Calculated properties

Within r2SCAN+rVV10, Ti-site-substituted SrTiO₃ in the perovskite structure (5 Hf per 8 f.u.) (single quasirandom configuration, fully relaxed at zero pressure) (remark: not checked against measurements) is found to have an energy relative to 0.375 perovskite SrTiO3 + 0.625 perovskite SrHfO3 of 61.8 meV per formula unit.